Task: estimate the rVV10 result for C18H8N4S2 (#12).
Answer: theoretical band gap 0.50 eV

Q: What does evGW0@r2SCAN give for SbInO3 (#62)?
A: The theoretical band gap is 3.08 eV.

Task: estimate the vdW-DF2 result for C16H24Cl2N2O4 (#2) ((001) in-plane biaxial strain of -1%).
Answer: theoretical band gap 1.61 eV

Task: estimate the hybrid DFT (HSE06) result for infinite-layer CaFeO2 (#123) (external pressure of 4 GPa).
Answer: theoretical band gap 0.00 eV